{"compound": "MgSrO2", "space_group": "R-3m, No. 166", "method": "r2SCAN meta-GGA", "V/N [Å^3/atom]": 13.0}
{"compound": "HfNb3Mo2N6", "space_group": "P3m1", "method": "r2SCAN meta-GGA", "V/N [Å^3/atom]": 10.6}
{"compound": "Cd2BeSTe2", "space_group": "P63mc, No. 186", "method": "r2SCAN meta-GGA", "V/N [Å^3/atom]": 27.6}
{"compound": "zinc-blende magnesium selenide", "system": "(110) in-plane biaxial strain of +1%", "method": "r2SCAN meta-GGA", "V/N [Å^3/atom]": 26.5}
{"compound": "CsBrF2", "space_group": "Pnnm, No. 58", "system": "at 2 gigapascals", "method": "PBEsol+D3", "V/N [Å^3/atom]": 22.4}
{"compound": "Zn4HgS5", "space_group": "I-4, No. 82", "system": "(001) in-plane biaxial strain of +1.6%", "method": "r2SCAN meta-GGA", "V/N [Å^3/atom]": 20.9}
{"compound": "Zn2Cd2S3Te", "space_group": "P3m1, No. 156", "method": "HSE06 hybrid DFT", "V/N [Å^3/atom]": 24.8}
{"compound": "Pt2W", "space_group": "I4/mmm, No. 139", "method": "MACE-MPA-0 (machine-learned potential)", "V/N [Å^3/atom]": 15.9}